{"formula": "amorphous indium gallium zinc oxide with an atomic ratio of In:Ga:Zn = 2:1:2", "case": "Ga atom (bonded to 5 O; to 4 O without the defect; 2.55 Å from the defect) at an O vacancy holding two H (charge 0; as two H on metals; the missing O was bonded to 1 In, 1 Ga and 1 Zn; nearest metals Ga at 1.7 Å, Zn at 2.1 Å, In at 2.2 Å, Zn at 3.4 Å and Ga at 3.5 Å)", "xc": "LAK on r2SCAN geometries", "remark": "such values missed their lab check; a learned potential made the glass", "⁷¹Ga quadrupolar coupling constant C_Q [MHz]": 4.7}
{"formula": "gaseous MoCpMe2", "case": "name: (cyclopentadienyl)dimethylmolybdenum", "xc": "G0W0@ωB97X-D3(BJ)//ωB97X-D3(BJ)", "remark": "not checked against measurements; a ground state's spin is unsure", "EB of occupied level 13 (numbered from the HOMO, degenerate levels grouped) [eV]": 13.3, "EB of occupied level 14 (numbered from the HOMO, degenerate levels grouped) [eV]": 13.7, "EB of occupied level 15 (numbered from the HOMO, degenerate levels grouped) [eV]": 13.8, "EB of occupied level 16 (numbered from the HOMO, degenerate levels grouped) [eV]": 14.3, "EB of occupied level 17 (numbered from the HOMO, degenerate levels grouped) [eV]": 18.1, "EB of occupied level 18 (numbered from the HOMO, degenerate levels grouped) [eV]": 18.5}
{"formula": "Ru(acac)3* → Ru(acac)2* + acac* on Si-precovered Ru(0001) (12.6 Si/nm²)", "case": "1.59 nm² cell, acac: acetylacetonate", "xc": "optB88-vdW//rev-vdW-DF2", "remark": "the same calculation in rev-vdW-DF2 missed its lab check on clean surfaces' barriers; the surface itself rearranges; an adsorbed state may be short-lived; the layer has a lower arrangement that the search missed; the search may have missed a lower arrangement of the layer; the path may rise further; only an estimate, as no saddle converged", "Ea from the adsorbed reactant [eV]": 0.56}
{"formula": "anatase (titanium dioxide)", "case": "nearest-neighbor Y_Ti–Al_Ti pair, global-minimum configuration found for each charge state", "xc": "r2SCAN", "remark": "not checked against measurements", "P_min (q = 0), lowest principal value of the elastic dipole tensor Pij (P > 0 for expansion) [eV]": 10.7, "intermediate principal elastic dipole component, charge 0 (sign convention: positive = expansive) [eV]": 17.8, "P1 in the 0 charge state (elastic dipole principal values ordered P1 ≥ P2 ≥ P3, positive for dilatation of the crystal) [eV]": 19.5}
{"formula": "substitutional V on the Ta site in amorphous Ni50Ta50", "case": "site-averaged", "xc": "PBEsol on r2SCAN geometries", "remark": "not checked against measurements; a learned potential made the glass; only 2 sites gave a value; sites were chosen for an easy hop of the host's atom", "energy gained on bringing a Ta vacancy from far away to a neighbouring site [eV]": -0.46, "barrier to jump into a neighbouring Ta vacancy [eV]": 0.27}
{"formula": "amorphous SiO2 with an OH coverage of 4.1 nm⁻²", "case": "etch step (*O)3SiF + HF(g) + NH3(g) → (*O)2SiF2 + *OH + NH3(g) (HF breaking the Si-O back bond, with NH3 as the proton's relay), Si site with initial d(Si–F) = 1.59 Å and d(Si–O) = 1.60, 1.63, 1.63 Å, 1.45 nm² supercell", "xc": "rev-vdW-DF2//r2SCAN+rVV10", "remark": "r2SCAN+rVV10 missed its lab check on barriers; one patch of a glass that a learned potential made; one site of one small amorphous model; the reference surface relaxed to a lower form; the surface is metastable, as it has a lower form", "intrinsic barrier from the adsorbed state [eV]": 0.62, "transition state energy with respect to the separated reactants [eV]": -1.06, "barrier for the reverse step, starting from the adsorbed products [eV]": 0.58}
{"formula": "Si2H6 on Co/Si-terminated CoSi(100) with 8.5 preadsorbed Cl atoms/nm²", "case": "1.17 nm² of surface per periodic cell", "xc": "r2SCAN+rVV10//rev-vdW-DF2", "remark": "the same calculation in rev-vdW-DF2 missed its lab check on clean surfaces; the surface itself rearranges; it may split as it lands; the slab's lower magnetic state isn't used", "Ead (negative = bound) [eV]": -0.29}
{"formula": "HZO", "sg": "No. 7", "case": "nearest-neighbor Sr_Hf–C_O pair, polar orthorhombic phase, Hf and Zr in alternate (001) planes, charge 0, on the O site with 2 Zr at 2.04 to 2.16 Å and 1 Hf at 2.13 Å, atom: C with 2 O at 1.50 to 1.51 Å and 2 Zr at 2.12 to 2.25 Å, part of the defect", "xc": "r2SCAN", "ground-state q_Bader(C) [e]": -0.03}
{"formula": "niobium carbide", "sg": "No. 225", "case": "tensile axis ∥ [100], all other σij = 0", "xc": "r2SCAN", "remark": "past the first instability in r2SCAN", "σ_true (tension, ε = 7.5%) [GPa]": 31.2, "σ_true (tension, ε = 10%) [GPa]": 36.0, "σ_true (tension, ε = 12.5%) [GPa]": 38.7, "σ_true (tension, ε = 15%) [GPa]": 39.8, "σ_true (tension, ε = 17.5%) [GPa]": 39.8, "σ_true (tension, ε = 20%) [GPa]": 39.0}
{"formula": "gas-phase reaction Al(CH3)3 + HOSiH2OSiH2OH → Al(OSiH2OSiH2OH)(CH3)2 + CH4", "case": "path: direct proton transfer from the second OH; second reactant: a molecular model of a pair of neighbouring silanols; surface modeled: silica", "xc": "PBE0-D3(BJ)//ωB97X-D3(BJ)", "remark": "not checked against measurements", "ΔH‡ (298 K, singlet path, vs. separated reactants) [kJ/mol]": -41.4}
{"formula": "polar orthorhombic (Pca21) Hf0.5Zr0.5O2 with Sr on 3.12% of the cation sites and compensating vacancies on 1.56% of the O sites", "case": "clamped to the polar phase's (111) plane at 0% biaxial strain, in its own lowest orientation, one quasi-random Zr16Hf15SrO63 cell", "xc": "LDA", "remark": "not checked against measurements", "smallest of the three pseudocubic lattice parameters [Å]": 5.006, "median of the three pseudocubic lattice parameters [Å]": 5.037, "longest pseudocubic lattice constant [Å]": 5.206}
{"formula": "the reaction SiIN(CH3)2* → SiN(CH3)2* + I* on Si-terminated Mo5Si3(110)", "xc": "harmonic transition-state theory on r2SCAN+rVV10//rev-vdW-DF2", "remark": "the same calculation in rev-vdW-DF2 missed its lab check on barriers", "log10 of the forward rate coefficient in s⁻¹ at 200 °C": 10.7, "log10 of the forward rate coefficient in s⁻¹ at 300 °C": 11.1, "log10 of the forward rate coefficient in s⁻¹ at 400 °C": 11.4, "log₁₀(k_−1/s⁻¹), reverse step, per site with θ = 1 for each reacting adsorbate, T = 300 °C": 3.2}
{"formula": "bare Ir(111)", "case": "C atom (bonded to 2 H, N and C; C-N 1.47 Å, C-C 1.52 Å; one of 3 alike) of intact adsorbed Zr(NEtMe)4, coverage 0.63 per nm²", "xc": "RPBE ΔSCF on r2SCAN+rVV10 geometries", "remark": "not checked against measurements", "core-level C 1s binding-energy shift (relative to C bonded to 2 H, N and C in gaseous Zr(NEtMe)4, after adding the adsorbate-free surface's work function) [eV]": -0.69}
{"formula": "non-crystalline Ga-Zn oxide of metal composition Ga:Zn = 1:5", "case": "Zn atom (bonded to 4 O at 1.93 to 2.03 Å) (the higher in coupling of 2 such), non-defective cell, melt-quench realization 3", "xc": "r2SCAN", "remark": "such values missed their lab check; a learned potential made the glass", "⁶⁷Zn NQCC (C_Q) [MHz]": 21.1, "electric field gradient asymmetry parameter": 0.87}
{"formula": "bare α-Al2O3(1-102)", "case": "surface Al atom (bonded to 5 O, and to Cl of the adsorbate; 0.2 Å below the adsorbate-free surface's top heavy atom; one of 2 alike) beside intact adsorbed HfCl4, coverage 0.82 per nm²", "xc": "r2SCAN ΔSCF on r2SCAN+rVV10 geometries", "remark": "its lab check passed, but had no case like this", "Al 2p3/2 BE shift from the substrate signal [eV]": 0.06, "initial-state Al 2p3/2 chemical shift referenced to the substrate signal [eV]": 0.01, "Al 2p3/2 core-level shift from the substrate line (final-state part only) [eV]": 0.05}
{"formula": "dangling bond on an As atom bonded to two Ga and one As, near the interface of Al2O3 deposited on the As-terminated GaAs(001) surface", "case": "1.6 Å into the GaAs from interface 2, the lower As-terminated (001) face of GaAs against Al2O3, total charge 0, reaction: among the atoms of As-H + HF, a step that breaks As-H, As-H, Ga-As and Al-F and forms As-As, As-H, Ga-H, Al-F, O-Al and Al-F", "xc": "HSE06", "remark": "one path at one site in one model; an end point may not be fully relaxed; not checked against measurements", "initial-state energy relative to the isolated neutral passivated site and gas-phase HF [eV]": -1.53, "ΔE of the final state (reference: passivated site alone at q = 0 and free HF) [eV]": -1.00}
{"formula": "non-crystalline In-Ga oxide of metal composition In:Ga = 2:1", "case": "In atom (bonded to 6 O; 3.39 Å from the defect) at an O vacancy (charge +2; the missing O was bonded to 3 In; nearest metals In at 2.3 Å, In at 2.6 Å, Ga at 2.9 Å, In at 3.3 Å and Ga at 3.4 Å)", "xc": "HSE06 on r2SCAN geometries", "remark": "such values missed their lab check, which had only other elements; a learned potential made the glass", "¹¹⁵In NMR quadrupolar coupling parameter C_Q [MHz]": -359}
{"formula": "aluminum nitride", "case": "point defect Tc_Al, charge -1, spin 5/2, about C3v symmetry, nucleus: N with 3 Al at 1.84 to 1.85 Å and 1 Tc at 2.14 Å, 2.14 Å from the atom with the most spin", "xc": "r2SCAN on HSE06 geometries", "remark": "in a test radical the isotropic part was over 25% off the all-electron value", "¹⁴N Fermi contact hyperfine constant [MHz]": 2.80, "axial part b of the ¹⁴N hyperfine interaction (A∥ = a_iso + 2b) [MHz]": -0.01}
{"formula": "hydroxylated monoclinic HfO2(-111) with 2.3×10¹⁴ cm⁻² terminal and 2.3×10¹⁴ cm⁻² bridging OH groups", "case": "reaction O-H* + O-Zr(NMe2)3* → (O)2Zr(NMe2)2* + HNMe2 (later ligand exchange; following O-H* + Zr(NMe2)4 → O-Zr(NMe2)3* + HNMe2; the grafted Zr is bonded to two O of the surface), cell cross-section 1.31 nm² parallel to the surface", "xc": "ωB97M-V//r2SCAN+rVV10", "remark": "not checked against measurements; other bonds change too", "net reaction energy to the desorbed, separated products [eV]": 2.17, "energy change of reaction up to the adsorbed products [eV]": 0.53, "E_des (product) [eV]": 1.64}
{"formula": "Si(100)-(2×1):F with F–Si–Si–F dimers", "case": "Ta atom (bonded to 5 N, and to F of the surface) of intact adsorbed Ta(NMe2)5, at a coverage of 0.85/nm²", "xc": "HSE06 ΔSCF on r2SCAN+rVV10 geometries", "remark": "its lab check passed, but had no case like this; its calibration, in a metal, may not carry over; at best metastable, as a reacted form is lower; less sure for a transition metal in a compound", "Ta 4f7/2 core ionization energy (relative to the vacuum level of the surface with no adsorbate, calibrated using one experimental peak) [eV]": 30.81}
{"formula": "non-crystalline Ga-Zn oxide of metal composition Ga:Zn = 5:1", "case": "O atom (bonded to 3 Ga; 2.63 Å from the defect) at interstitial H (charge +1; as a hydroxyl; nearest metals Ga at 2.4 Å, Ga at 2.4 Å, Ga at 2.8 Å, Ga at 3.0 Å and Ga at 3.1 Å)", "xc": "LAK on r2SCAN geometries", "remark": "such values missed their lab check; a learned potential made the glass", "electric quadrupole coupling constant C_Q of the O-17 nucleus [MHz]": 2.44}
{"formula": "adsorbate-free Ge(100) with tilted dimers in a p(2×2) arrangement", "case": "band of the C-H stretch of CH3 bonded to N (the higher in wavenumber of 2 such; one mode per cell) at the reacting site after the step Hf(NEtMe)4 → Hf(NEtMe)3* + NEtMe*, cell covering 1.3 square nanometres", "xc": "PBEsol", "remark": "not checked against measurements; another conformer than in r2SCAN+rVV10; the product may have lower forms", "out-of-plane IR intensity per cell [km/mol]": 0.6}
{"formula": "NiF2(110)", "case": "reaction Ni* + 2 F* + CH3OH(g) → Ni vacancy + NiF(OCH3)(g) + HF(g) at a top Ni atom (originally bonded to 5 F), 1.20 nm² cell", "xc": "rev-vdW-DF2//r2SCAN+rVV10", "remark": "r2SCAN+rVV10 missed its lab check on which materials etch", "net reaction energy per atom removed [eV]": 3.91}
{"formula": "an extra Mo atom in amorphous MgSiO3", "case": "charge +4, Fermi level at mid-gap, mean over cells' lowest sites", "xc": "HSE06 on r2SCAN geometries", "remark": "not checked against measurements; a learned potential made the glass", "solution energy relative to a free Mo atom [eV]": -1.64}
{"formula": "HCl adsorbed on the Si-terminated (011) surface of MnP-type RhSi (axes b < a < c) with 8.8 Cl per nm² adsorbed beforehand", "case": "1.58 nm² of surface per periodic cell", "xc": "rev-vdW-DF2", "nearest surface Rh distance from adsorbate Cl [Å]": 2.60, "Cl-H bond length of the adsorbed species [Å]": 1.35}
{"formula": "non-crystalline Ga-Zn oxide of metal composition Ga:Zn = 1:1", "case": "O atom (bonded to 3 Ga; 3.28 Å from the defect) at an O vacancy (charge 0; the missing O was bonded to 1 Ga and 2 Zn; nearest metals Zn at 1.4 Å, Ga at 1.7 Å, Zn at 1.9 Å, Ga at 3.1 Å and Ga at 3.4 Å)", "xc": "r2SCAN", "remark": "not checked against measurements; a learned potential made the glass; with the core hole its sign may differ", "initial-state O 1s core-level binding energy shift relative to the O average in the defect-free film [eV]": 0.22, "O 1s binding energy shift in the initial-state approximation, relative to the same atom without the defect [eV]": -0.34}
{"formula": "the gas-phase abstraction Al(CH3)3 + NH2 → Al(CH2)(CH3)2 + NH3", "xc": "r2SCAN-D4//ωB97X-D3(BJ)", "remark": "the same calculation in ωB97M-V missed its lab check on activation energies; the saddle lies below the separated products", "Δ‡H at 298 K (doublet PES, referenced to separated reactants) [kJ/mol]": -57.1}
{"formula": "an extra P atom in amorphous Ta50C25N25", "case": "relaxed from the largest voids, mean over sites", "xc": "PBEsol on r2SCAN geometries", "remark": "not checked against measurements; a learned potential made the glass; the glass settled further at some sites", "solution energy with bulk phosphorus as the reference state [eV]": 0.09}
{"formula": "B20 ruthenium monosilicide", "case": "point defect Mn_i", "xc": "r2SCAN", "Bader charge of the Mn atom in charge state +3 [e]": -0.74, "Bader charge of the Mn atom in charge state -1 [e]": -0.68}
{"formula": "amorphous indium gallium zinc oxide with an atomic ratio of In:Ga:Zn = 1:3:6", "case": "O atom (bonded to 1 In, 1 Ga and 2 Zn; to 1 In, 1 Ga and 1 Zn without the defect; 2.59 Å from the defect) at an O vacancy with one H 4.0 Å away (charge -1; as H on metal; the missing O was bonded to 2 Ga and 2 Zn; the metals nearest to the vacant site are Ga at 1.3 Å, Zn at 1.8 Å, Zn at 2.0 Å, Zn at 3.1 Å and Ga at 3.6 Å)", "xc": "r2SCAN", "remark": "not checked against measurements; a learned potential made the glass; metals trap two of the electrons, and in HSE06 such forms are almost never as stable as charge +1; includes a lasting rearrangement of the glass; without the cell's charged background, about 0.2 eV higher per unit of positive charge; with the core hole its sign may differ", "initial-state O 1s core-level binding energy shift relative to the O average in the defect-free film [eV]": 0.18, "O 1s binding energy shift in the initial-state approximation, relative to the same atom without the defect [eV]": 0.40}
{"formula": "SiH2Cl2* ⟶ SiH2Cl* + Cl* on a 8.9 nm⁻² Cl-precovered, Si-terminated Mo3Si(110) surface", "case": "1.35 nm² of surface per periodic cell", "xc": "r2SCAN+rVV10//rev-vdW-DF2", "remark": "the same calculation in rev-vdW-DF2 missed its lab check on clean surfaces' barriers; the layer rearranges into a higher form than its reference, and a lower one may exist; DFT didn't follow the whole path; it binds differently on the clean surface", "TS energy shift, covered minus clean surface, gas-referenced [eV]": 4.19}
{"formula": "free-standing (-111) slab of monoclinic (P21/c) Hf0.5Zr0.5O2 with 6 cation layers", "case": "alternate hafnium and zirconium planes, bare faces, 1 barium in place of hafnium and 1 oxygen vacancy per 44 Å² cell, dopants in the second cation layer", "xc": "r2SCAN+rVV10", "remark": "not checked against measurements", "dopant solution energy per Ba atom, rock-salt BaO consumed and monoclinic HfO2 released [eV per Ba]": 1.592, "change in vacuum-level offset upon doping (face nearer the dopants minus far face) [eV]": -0.61}